Within r2SCAN, the triclinic Hf12N13 (212) surface [No. 2] is found to have a surface energy σ of 1.64 J/m^2. CuZnBeGaS4 [P2221] was studied in HSE06, where its calculated energy band gap equals 3.03 eV. Hf2GeTeS4 [P3m1] was studied in HSE06, where its heat of formation equals -1.30 eV atom⁻¹. Within r2SCAN, orthorhombic aluminium titanate (Al2TiO5) [No. 62] is found to have a calculated energy band gap of 4.40 eV. Within r2SCAN, hexagonal HoBeSi [No. 194] is found to have an average formation energy E_f for a vacancy set of 2.66 eV. Li4Sr2YAlSiN6 [Cm] was studied in r2SCAN, where its average volume per atom equals 12.1 Å^3/atom. Within r2SCAN, a H interstitial defect in cubic Co24Ni5 [No. 217] is found to have a single-atom hydrogen binding energy in the host of -0.34 eV and a ΔV on adding one H atom of 2.7 Å³. Within an independent-particle absorption spectrum (r2SCAN, shifted to HSE06's gap), Ca2BN2H [Pnma] (gap: HSE06, wavelength: 589, thickness: 500) is found to have a calculated energy of the absorption threshold above the fundamental gap of 0.79 eV, a refractive index at 589 nm of 1.99 and a double refraction for 589 nm light of 0.213.